Computed values

Task: estimate the r2SCAN meta-GGA result for Hf2 N4 Zr3 (P-3m1, #164) (+3% biaxial strain parallel to (0001)).
Answer: volume 13.7 Å³/atom